First-principles data

Calculations on strontium indium tantalum oxide (Sr2InTaO6) (space group C2/m, no. 12) with LAK (remark: doubtful: it includes the strain energy of another functional's geometry) yield a formation energy from the elements of -3.06 eV atom⁻¹.
Calculations on hafnium zirconium niobium nitride (HfZr2NbN4) (space group Cmmm, no. 65) with PET-OMAD-S (machine-learned potential) yield a formation energy from the elements of -1.77 eV atom⁻¹.
With DFT-r2SCAN, we obtain for HfSnO4 (space group R-3m) a formation energy from the elements of -2.73 eV atom⁻¹.
With PET-OMAD-S (machine-learned potential), we obtain for B3 AlSb a formation energy from the elements of -0.12 eV atom⁻¹. Experiment gives AlSb (F-43m) a formation enthalpy of -50.4 kJ/mol (zincblende, 298.15 K).